Computed values

Q: What does r2SCAN on HSE06 geometries give for Ta_Hf-Al_Hf in Hf1 O2 (Pca2_1) (charge -1, spin 1/2, about C1 symmetry, nucleus: Al with 6 O at 1.89 to 2.10 Å, part of the defect, 3.73 Å from the atom with the most spin) (remark: the electron may be partly the host's own; the isotropic part lacks core polarization)?
A: The ²⁷Al Fermi contact coupling A_iso is 0.36 MHz and the ²⁷Al dipolar hyperfine coupling b (A_∥ = a_iso + 2b) is 0.37 MHz.

Q: What does PBEsol on HSE06 geometries give for Y on Al's site next to interstitial O in alpha-Al2O3 (R-3c) (charge -1, spin 1/2, about C1 symmetry, nucleus: Al with 6 O at 1.84 to 2.02 Å, 1.84 Å from the atom with the most spin) (remark: this charge is never the stable one; the isotropic part lacks core polarization)?
A: The ²⁷Al Fermi contact coupling A_iso is -12.4 MHz and the ²⁷Al dipolar hyperfine coupling b (A_∥ = a_iso + 2b) is 1.08 MHz.

Q: What does HSE06 give for Ti_Al-O_N in Al1 N1 (charge +1, spin 1/2, about Cs symmetry, nucleus: Al with 3 N at 1.85 to 1.88 Å and 1 O at 1.93 Å, 3.08 Å from the atom with the most spin) (remark: the isotropic part lacks core polarization)?
A: The ²⁷Al Fermi contact coupling A_iso is 4.21 MHz and the ²⁷Al dipolar hyperfine coupling b (A_∥ = a_iso + 2b) is 0.53 MHz.

Task: estimate the PBEsol on HSE06 geometries result for Mg_Ga-Al_Ga in Ga1 N1 (charge 0, spin 1/2, about C1 symmetry, nucleus: Al with 4 N at 1.85 to 1.91 Å, part of the defect, 3.8 Å from the atom with the most spin) (remark: may not be the lowest state of this charge; not fully relaxed; the cell is far too small for this state; not a gapped ground state in this method; the isotropic part lacks core polarization).
Answer: ²⁷Al Fermi contact coupling A_iso -2.56 MHz and ²⁷Al dipolar hyperfine coupling b (A_∥ = a_iso + 2b) 0.10 MHz

Task: estimate the r2SCAN on HSE06 geometries result for Al_Sn-Al_Sn in rutile SnO2 (P4_2/mnm) (charge -1, spin 1/2, about Cs symmetry, nucleus: Al with 6 O at 1.87 to 2.16 Å, part of the defect, 2.16 Å from the atom with the most spin) (remark: the isotropic part lacks core polarization).
Answer: ²⁷Al Fermi contact coupling A_iso -11.6 MHz and ²⁷Al dipolar hyperfine coupling b (A_∥ = a_iso + 2b) 0.68 MHz

Task: estimate the PBEsol on HSE06 geometries result for Al on C's site next to Mg on C's site in C (Fd-3m) (charge +1, spin 1, about C3v symmetry, nucleus: Al with 9 C at 1.78 to 2.11 Å and 1 Mg at 2.12 Å, part of the defect, 3.63 Å from the atom with the most spin) (remark: the isotropic part lacks core polarization).
Answer: ²⁷Al Fermi contact coupling A_iso -3.49 MHz and ²⁷Al dipolar hyperfine coupling b (A_∥ = a_iso + 2b) -0.17 MHz

Q: What does HSE06 give for Al_Ge-Al_Ge in rutile GeO2 (P4_2/mnm) (charge -1, spin 1/2, about Cs symmetry, nucleus: Al with 6 O at 1.84 to 2.01 Å, part of the defect, 2.01 Å from the atom with the most spin) (remark: the isotropic part lacks core polarization)?
A: The ²⁷Al Fermi contact coupling A_iso is -12.8 MHz and the ²⁷Al dipolar hyperfine coupling b (A_∥ = a_iso + 2b) is 0.95 MHz.